{"formula": "bare Al(111)", "case": "ordered monolayer of the thiol C11H24S (R-SH → RS* + ½ H2, R = undecyl), 4.84 molecules per nm², 1 per cell", "xc": "rev-vdW-DF2", "remark": "not checked against measurements", "bare-substrate work function [eV]": 4.32}